* FeSi-type SnRh: r²SCAN theoretical density 10.75 g/cm^3, energy relative to the most stable decomposition products 27 meV atom⁻¹, cohesive energy Ec 4.81 eV per atom, electronic DOS g(EF) 0.22 per eV per atom
* Li5Hf3Se8 [P4332]: r2SCAN+rVV10 theoretical density 6.27 g/cm^3, energy relative to the most stable decomposition products 18 meV atom⁻¹, cohesive energy Ec 4.61 eV per atom, electronic DOS g(EF) 0.32 per eV per atom
* TiYSi [P4/nmm, no. 129]: r²SCAN theoretical density 4.41 g/cm^3, energy relative to the most stable decomposition products -34 meV atom⁻¹, cohesive energy Ec 5.23 eV per atom, electronic DOS g(EF) 0.40 per eV per atom
* Pd5HgSe [P4/mmm]: r²SCAN theoretical density 11.52 g/cm^3, energy relative to the most stable decomposition products -18 meV atom⁻¹, electronic DOS g(EF) 0.34 per eV per atom
* Fe3Co4Ge2 [P-3m1]: r²SCAN theoretical density 8.72 g/cm^3, energy relative to the most stable decomposition products 33 meV atom⁻¹, cohesive energy Ec 4.68 eV per atom, electronic DOS g(EF) 0.53 per eV per atom
* rock-salt LaS [Fm-3m]: r²SCAN theoretical density 5.57 g/cm^3, energy relative to the most stable decomposition products -132 meV atom⁻¹, cohesive energy Ec 5.87 eV per atom, electronic DOS g(EF) 0.59 per eV per atom [experiment: density = 5.61 g/cm³ (cubic, 298 K), cohesive energy = 281.16 kcal/mol]
* full-Heusler TiCo2Ge: r²SCAN theoretical density 8.10 g/cm^3, energy relative to the most stable decomposition products -50 meV atom⁻¹, cohesive energy Ec 5.01 eV per atom, electronic DOS g(EF) 0.20 per eV per atom
* Al2Se2S [Cc, no. 9]: r²SCAN theoretical density 3.32 g/cm^3, energy relative to the most stable decomposition products 5 meV atom⁻¹, cohesive energy Ec 4.12 eV per atom
* NiZr2P2 [P6_3/mmc, no. 194]: r²SCAN theoretical density 6.27 g/cm^3, energy relative to the most stable decomposition products -45 meV atom⁻¹, cohesive energy Ec 5.98 eV per atom, electronic DOS g(EF) 0.15 per eV per atom
* Ta2FeS6 [P-31m, no. 162]: r²SCAN theoretical density 5.82 g/cm^3, energy relative to the most stable decomposition products 70 meV atom⁻¹, cohesive energy Ec 5.16 eV per atom, electronic DOS g(EF) 0.08 per eV per atom
* Ir3Fe2 [R-3m, no. 166]: r²SCAN theoretical density 16.92 g/cm^3, energy relative to the most stable decomposition products 88 meV atom⁻¹, cohesive energy Ec 6.22 eV per atom, electronic DOS g(EF) 0.88 per eV per atom
* Hf2ScN [Cmmm, no. 65]: r²SCAN theoretical density 9.74 g/cm^3, energy relative to the most stable decomposition products 131 meV atom⁻¹, cohesive energy Ec 6.35 eV per atom, electronic DOS g(EF) 0.71 per eV per atom
* Ag5Cu [P4/mmm, no. 123]: r²SCAN theoretical density 10.22 g/cm^3, energy relative to the most stable decomposition products 44 meV atom⁻¹, cohesive energy Ec 3.00 eV per atom, electronic DOS g(EF) 0.26 per eV per atom
* NdCBr [C2/m]: vdW-DF-cx theoretical density 5.55 g/cm^3, energy relative to the most stable decomposition products 0 meV atom⁻¹, electronic DOS g(EF) 0.30 per eV per atom
* GaCo2Nd2 [Immm, no. 71]: r²SCAN theoretical density 7.79 g/cm^3, energy relative to the most stable decomposition products 85 meV atom⁻¹, electronic DOS g(EF) 0.51 per eV per atom
* VCuP2S6 [P1, no. 1]: r2SCAN+rVV10 theoretical density 3.07 g/cm^3, energy relative to the most stable decomposition products 18 meV atom⁻¹, cohesive energy Ec 3.99 eV per atom
* rock-salt KBr [Fm-3m]: r2SCAN+rVV10 theoretical density 2.83 g/cm^3, cohesive energy Ec 3.18 eV per atom [experiment: density = 2.75 g/cm³ (NaCl type, 293 K, X-ray), cohesive energy = 3.053 eV per atom (298 K)]
* wolframite-type ScTaO4 [P2/c]: r²SCAN theoretical density 6.89 g/cm^3, energy relative to the most stable decomposition products -71 meV atom⁻¹, cohesive energy Ec 7.37 eV per atom
* Ta6Mo5Fe [Immm]: r²SCAN theoretical density 13.77 g/cm^3, energy relative to the most stable decomposition products 25 meV atom⁻¹, cohesive energy Ec 6.87 eV per atom, electronic DOS g(EF) 0.56 per eV per atom
* AlRhTh [P-62m, no. 189]: r²SCAN theoretical density 9.76 g/cm^3, energy relative to the most stable decomposition products -63 meV atom⁻¹, cohesive energy Ec 5.94 eV per atom, electronic DOS g(EF) 0.55 per eV per atom
* Zn5O2(AsO4)2 [P-1]: r2SCAN+U+rVV10 theoretical density 5.61 g/cm^3
* Ga3ZnZr4 [Pmm2, no. 25]: r²SCAN theoretical density 6.91 g/cm^3, energy relative to the most stable decomposition products 28 meV atom⁻¹, cohesive energy Ec 4.69 eV per atom, electronic DOS g(EF) 0.64 per eV per atom
* ScZr3N4 [Pm-3m]: PBEsol theoretical density 6.69 g/cm^3, energy relative to the most stable decomposition products 0 meV atom⁻¹, electronic DOS g(EF) 0.28 per eV per atom
* KAuF4 (potassium tetrafluoroaurate) [I4/mcm, no. 140]: r²SCAN theoretical density 5.07 g/cm^3, energy relative to the most stable decomposition products -109 meV atom⁻¹, cohesive energy Ec 3.26 eV per atom [experiment: density = 5.07 g/cm³ (KBrF4 type, powder, X-ray density)]